Ga₂PAs, (010) surface slab, about 14 Å thick ({11-20} on the underlying hexagonal axes), with N for the outermost As; HISS; electron affinity χ 3.91 eV